Calculated properties

* cubic diamond (carbon), substitutional S atom neighboring the vacancy, M_tot = 1 μ_B at q = -1, M_tot = 0 μ_B at q = -2: HISS (remark: such values missed their lab check) free-to-bound emission linewidth at 0 K (electron capture in charge state -1) 0.24 eV, PL band width W(0 K) for hole capture by the -2 state 0.29 eV